In the lab, BeAl2O4 (Pnma) shows a bulk modulus of 240 GPa (chrysoberyl, single crystal, 298 K, adiabatic). Calculations on BeAl2O4 (Pnma) (on the r2SCAN structure) with RPA yield a K_0 of 239 GPa.
In experiments on Sc (P63/mmc), the bulk modulus is 56.6 GPa (α, close-packed hexagonal, 300 K). With GGA-PBE, we obtain for hcp Sc (P6₃/mmc, No. 194) a K_0 of 54 GPa.
Calculations on BaMn₂P₂ (I4/mmm, No. 139) with vdW-DF-cx yield a K_0 of 96 GPa.
In experiments on V2GeC (P63/mmc), the bulk modulus is 165 GPa (MAX phase). Calculations on MAX-phase V₂GeC with PBE+D3 yield a K_0 of 200 GPa.